Simulation summary

When D022 TaNi3 [I4/mmm] is calculated with r²SCAN, the modulus of rigidity (G) is 104 GPa and the elastic modulus (E) is 274 GPa.

We ran DD-r²SCANH on AlOF [Pnma] and found that its DD-r2SCANH minimum direct gap minus fundamental gap is 0.32 eV.

We ran r²SCAN on Cr3B5 [P-62m] and found that its V/N is 7.7 Å^3/atom.

When LiYGaPN4 [I-4] is calculated with HSE, the computed direct gap Eg^dir is 4.61 eV and the bandgap calculated with spin–orbit coupling (SOC) is 4.39 eV.

When Li2ZnGeO4 [Pc] is calculated with r²SCAN, the V/N is 10.8 Å^3/atom.

When a (0 1 0)-oriented surface of La2HfO5 [Pnma] (atoms: as cut) is calculated with r²SCAN, the semilocal ionization energy is 4.97 eV and the E_vac − E_CBM (semilocal DFT) is 0.38 eV.

We ran r²SCAN on a hydrogen interstitial defect (H_i) in LiBeSnPN4 [I-4] and found that its H binding energy (one added atom) is -2.13 eV, its volume occupied by a single inserted H atom is 8.0 Å3 and its total magnetic moment of the cell with one extra H atom relative to the pristine cell is 1 Bohr magnetons.

When Gd2Ge2O7 [P41212] is calculated with r²SCAN, the density ρ is 6.38 g/cc, the energy above the convex hull of competing phases is -35 meV atom⁻¹ and the cohesion energy is 6.03 eV/atom. Measurements on Gd2Ge2O7 (phase not stated) find a density of 6.7 g/cm³.

We ran r²SCAN on the (150) surface of AlSi2C2N [Cmc21] and found that its surface energy σ is 2.64 J m⁻².

We ran r²SCAN+rVV10 on KZr6Te2 [I4/mmm] and found that its modulus of rigidity (G) is 31 GPa and its elastic modulus (E) is 81 GPa.

We ran the study of a defect (r²SCAN, against HSE06's band edges) on a cobalt atom occupying a magnesium lattice site (CoMg) in MgZnTiO4 [P4122] and found that its ΔHf of the defect at EF = E_VBM + Eg/2 in its most favorable growth limit is -0.30 eV.

We ran HSE on Mg2GaGe2P5 [C2221] and found that its computed direct gap Eg^dir is 2.21 eV and its bandgap calculated with spin–orbit coupling (SOC) is 2.07 eV.

When Ba2CaPoO6 [Fm-3m] (spin-restricted) is calculated with r²SCANh, the V/N is 15.7 Å^3/atom.

We ran r²SCAN on the (120) surface of Cr2VBO6 [Pnma] and found that its surface energy σ is 1.71 J m⁻².

When Cu3VO4 [P-43n] is calculated with r²SCAN, the V/N is 10.8 Å^3/atom.

We ran r²SCAN on Y6NiPt7 [R-3] and found that its density ρ is 11.47 g/cc, its cohesion energy is 6.11 eV/atom and its total density of states (TDOS) at EF is 0.358 per eV per atom.

When CaSnF6 [Fm-3m] is calculated with DD-r²SCANH with spin-orbit coupling, the DD-r2SCANH minimum direct gap minus fundamental gap is 0.00 eV.

We ran r²SCAN+rVV10 on Ba2TaSbP2 [Pnma] and found that its magnetization M is 0.00 Bohr magnetons per atom.

We ran r²SCAN on CuInGaO4 [P21/m] and found that its density ρ is 6.42 g/cc, its energy above the convex hull of competing phases is 28 meV atom⁻¹ and its cohesion energy is 4.53 eV/atom.

We ran r²SCAN on Cu as a dilute alloying solute in B2 FeCo [Pm-3m] and found that its copper heat of solution is 0.40 eV, its Cu dissolution enthalpy under solute-saturated conditions is 0.40 eV, its V(cell with one Cu solute) − V(pristine cell) is -1.5 Å3 and its heat of solution at saturation minus that from the element is 0.00 eV.

When hcp Ag is calculated with r²SCAN+rVV10, the modulus of rigidity (G) is 33 GPa and the elastic modulus (E) is 89 GPa. Measurements on Ag (Fm-3m) find a shear modulus of 27 GPa and a Young's modulus of 82.7 GPa (293 K, isotropic aggregate).

When cubic perovskite CsMgF3 is calculated with r²SCAN+rVV10, the magnetization M is 0.00 Bohr magnetons per atom.

When Na2ZnSbI [P4/nmm] is calculated with r²SCAN, the formation energy per atom is -0.83 eV/atom.

When a (1 0 -1)-oriented surface of Ac2MgHfTe6 [P21/c] is calculated with r²SCAN+rVV10 (remark: may be polar), the surface energy σ is 0.69 J m⁻².